Simulation summary

When Ga6Sc5Ca in C2/m is calculated with DFT-r2SCAN, the unscreened free-carrier plasma energy ħω_p is 3.36 eV, the smallest principal value of unscreened ħω_p is 3.24 eV, the lowest plasmon frequency is 14.02 eV, the percentage of solar radiation absorbed by an opaque slab is 44 %, the visible light transmittance of a 10 nm film is 19 % and the spectral width of the indefinite-permittivity range is 0.00 eV. We ran DFT-r2SCAN on IrRh2La6N in R3 and found that its unscreened free-carrier plasma energy ħω_p is 0.83 eV, its smallest principal value of unscreened ħω_p is 0.51 eV, its lowest plasmon frequency is 10.82 eV, its percentage of solar radiation absorbed by an opaque slab is 50 %, its visible light transmittance of a 10 nm film is 29 % and its spectral width of the indefinite-permittivity range is 0.00 eV. When Pd8Ti2Sc in C2/m is calculated with DFT-r2SCAN, the unscreened free-carrier plasma energy ħω_p is 2.78 eV, the smallest principal value of unscreened ħω_p is 2.39 eV, the lowest plasmon frequency is 9.54 eV, the percentage of solar radiation absorbed by an opaque slab is 43 %, the visible light transmittance of a 10 nm film is 18 % and the spectral width of the indefinite-permittivity range is 0.00 eV. When Pt2MgGe in Cmcm is calculated with DFT-r2SCAN, the unscreened free-carrier plasma energy ħω_p is 5.06 eV, the smallest principal value of unscreened ħω_p is 3.72 eV, the lowest plasmon frequency is 16.94 eV, the −ε1/ε2 at 633 nm is 0.17, the percentage of solar radiation absorbed by an opaque slab is 41 % and the visible light transmittance of a 10 nm film is 27 %. We ran DFT-r2SCAN on Y4MgAu5 in P4/mmm and found that its unscreened free-carrier plasma energy ħω_p is 4.92 eV, its smallest principal value of unscreened ħω_p is 4.04 eV, its lowest plasmon frequency is 11.35 eV, its −ε1/ε2 at 633 nm is 0.94, its percentage of solar radiation absorbed by an opaque slab is 34 % and its visible light transmittance of a 10 nm film is 49 %. We ran DFT-r2SCAN on Zn6PtRh in Fmmm and found that its unscreened free-carrier plasma energy ħω_p is 6.49 eV, its smallest principal value of unscreened ħω_p is 5.64 eV, its lowest plasmon frequency is 14.12 eV, its −ε1/ε2 at 633 nm is 0.88, its percentage of solar radiation absorbed by an opaque slab is 29 % and its visible light transmittance of a 10 nm film is 30 %. We ran DFT-r2SCAN on GaZnCu2Sc4 in R-3m and found that its unscreened free-carrier plasma energy ħω_p is 4.19 eV, its lowest plasmon frequency is 13.48 eV, its percentage of solar radiation absorbed by an opaque slab is 49 %, its visible light transmittance of a 10 nm film is 34 %, its spectral width of the indefinite-permittivity range is 0.00 eV and its mean imaginary dielectric constant ε₂ due to interband transitions at wavelengths of 800 to 2500 nm is 11. We ran DFT-r2SCAN on Zn6CaSi2 in P4/mmm and found that its unscreened free-carrier plasma energy ħω_p is 6.01 eV, its smallest principal value of unscreened ħω_p is 5.67 eV, its lowest plasmon frequency is 13.65 eV, its −ε1/ε2 at 633 nm is 0.34, its percentage of solar radiation absorbed by an opaque slab is 34 % and its visible light transmittance of a 10 nm film is 18 %. We ran DFT-r2SCAN on MnGa in I4/mmm and found that its unscreened free-carrier plasma energy ħω_p is 4.74 eV, its smallest principal value of unscreened ħω_p is 3.54 eV, its lowest plasmon frequency is 14.44 eV, its −ε1/ε2 at 633 nm is 0.05, its percentage of solar radiation absorbed by an opaque slab is 42 % and its visible light transmittance of a 10 nm film is 22 %. We ran DFT-r2SCAN on Al2Ni4Y2La in C2/m and found that its unscreened free-carrier plasma energy ħω_p is 3.21 eV, its smallest principal value of unscreened ħω_p is 2.34 eV, its lowest plasmon frequency is 13.04 eV, its −ε1/ε2 at 633 nm is 0.27, its percentage of solar radiation absorbed by an opaque slab is 39 % and its visible light transmittance of a 10 nm film is 28 %. When In5NiLa in P4/mmm is calculated with DFT-r2SCAN, the unscreened free-carrier plasma energy ħω_p is 5.10 eV, the smallest principal value of unscreened ħω_p is 4.41 eV, the lowest plasmon frequency is 12.16 eV, the −ε1/ε2 at 633 nm is 0.31, the percentage of solar radiation absorbed by an opaque slab is 34 % and the visible light transmittance of a 10 nm film is 17 %. When ScIrCuSi2 in I-4m2 is calculated with DFT-r2SCAN, the unscreened free-carrier plasma energy ħω_p is 4.50 eV, the smallest principal value of unscreened ħω_p is 3.99 eV, the lowest plasmon frequency is 18.27 eV, the −ε1/ε2 at 633 nm is 0.06, the percentage of solar radiation absorbed by an opaque slab is 41 % and the visible light transmittance of a 10 nm film is 30 %. We ran DFT-r2SCAN on Sc8Ge3Te4S in R-3m and found that its unscreened free-carrier plasma energy ħω_p is 3.07 eV, its smallest principal value of unscreened ħω_p is 2.56 eV, its lowest plasmon frequency is 16.71 eV, its percentage of solar radiation absorbed by an opaque slab is 59 %, its visible light transmittance of a 10 nm film is 38 % and its spectral width of the indefinite-permittivity range is 0.00 eV. We ran DFT-r2SCAN on SnAu6Ba2Si in R-3m and found that its unscreened free-carrier plasma energy ħω_p is 4.24 eV, its smallest principal value of unscreened ħω_p is 4.08 eV, its lowest plasmon frequency is 10.44 eV, its −ε1/ε2 at 633 nm is 0.40, its percentage of solar radiation absorbed by an opaque slab is 38 % and its visible light transmittance of a 10 nm film is 32 %. We ran DFT-r2SCAN on AlNi6As in P4/mmm and found that its unscreened free-carrier plasma energy ħω_p is 2.29 eV, its smallest principal value of unscreened ħω_p is 2.22 eV, its lowest plasmon frequency is 19.21 eV, its −ε1/ε2 at 633 nm is 0.43, its percentage of solar radiation absorbed by an opaque slab is 35 % and its visible light transmittance of a 10 nm film is 19 %. When Zn3ZrMg in Cmcm is calculated with DFT-r2SCAN, the unscreened free-carrier plasma energy ħω_p is 3.78 eV, the smallest principal value of unscreened ħω_p is 2.37 eV, the lowest plasmon frequency is 14.17 eV, the −ε1/ε2 at 633 nm is 0.16, the percentage of solar radiation absorbed by an opaque slab is 38 % and the visible light transmittance of a 10 nm film is 20 %. We ran DFT-r2SCAN on Au3Mg2Ca3 in P63/mcm and found that its unscreened free-carrier plasma energy ħω_p is 3.90 eV, its smallest principal value of unscreened ħω_p is 3.66 eV, its lowest plasmon frequency is 10.37 eV, its −ε1/ε2 at 633 nm is 0.83, its percentage of solar radiation absorbed by an opaque slab is 31 % and its visible light transmittance of a 10 nm film is 34 %. We ran DFT-r2SCAN on SnCu4BaP2 in P4/mmm and found that its unscreened free-carrier plasma energy ħω_p is 4.30 eV, its smallest principal value of unscreened ħω_p is 3.27 eV, its lowest plasmon frequency is 13.01 eV, its −ε1/ε2 at 633 nm is 0.12, its percentage of solar radiation absorbed by an opaque slab is 50 % and its visible light transmittance of a 10 nm film is 41 %. When CuBaSi2 in Pmmn is calculated with DFT-r2SCAN, the unscreened free-carrier plasma energy ħω_p is 3.69 eV, the smallest principal value of unscreened ħω_p is 0.84 eV, the lowest plasmon frequency is 12.00 eV, the percentage of solar radiation absorbed by an opaque slab is 53 %, the visible light transmittance of a 10 nm film is 26 % and the spectral width of the indefinite-permittivity range is 0.51 eV. We ran DFT-r2SCAN on Ru2YLaSi4 in Pm and found that its unscreened free-carrier plasma energy ħω_p is 3.49 eV, its smallest principal value of unscreened ħω_p is 2.77 eV, its lowest plasmon frequency is 16.30 eV, its percentage of solar radiation absorbed by an opaque slab is 52 %, its visible light transmittance of a 10 nm film is 30 % and its spectral width of the indefinite-permittivity range is 0.00 eV. When In2ZnAg2 in C2/c is calculated with DFT-r2SCAN, the unscreened free-carrier plasma energy ħω_p is 7.13 eV, the smallest principal value of unscreened ħω_p is 6.72 eV, the lowest plasmon frequency is 10.25 eV, the −ε1/ε2 at 633 nm is 1.4, the percentage of solar radiation absorbed by an opaque slab is 17 % and the visible light transmittance of a 10 nm film is 17 %. We ran DFT-r2SCAN on Bi2SnPd8 in Immm and found that its unscreened free-carrier plasma energy ħω_p is 4.89 eV, its smallest principal value of unscreened ħω_p is 3.81 eV, its −ε1/ε2 at 633 nm is 0.40, its percentage of solar radiation absorbed by an opaque slab is 36 %, its visible light transmittance of a 10 nm film is 27 % and its spectral width of the indefinite-permittivity range is 0.00 eV. We ran DFT-r2SCAN on SnRu3Ti2 in P4/mmm and found that its unscreened free-carrier plasma energy ħω_p is 2.48 eV, its smallest principal value of unscreened ħω_p is 0.90 eV, its lowest plasmon frequency is 14.76 eV, its percentage of solar radiation absorbed by an opaque slab is 45 %, its visible light transmittance of a 10 nm film is 14 % and its spectral width of the indefinite-permittivity range is 0.00 eV. When InVHfC in P63mc is calculated with DFT-r2SCAN, the unscreened free-carrier plasma energy ħω_p is 2.72 eV, the smallest principal value of unscreened ħω_p is 1.22 eV, the lowest plasmon frequency is 16.49 eV, the percentage of solar radiation absorbed by an opaque slab is 47 %, the visible light transmittance of a 10 nm film is 22 % and the spectral width of the indefinite-permittivity range is 0.10 eV.